Computed values

Ti(N(CH3)2)2(NH3)Cl adsorbed on N/Ti-terminated TiN(100) was studied in rev-vdW-DF2 (remark: this method missed its lab check), where its formation energy (against Ti(s), CH4(g), NH3(g), HCl(g) and H2(g)) equals -1.55 eV.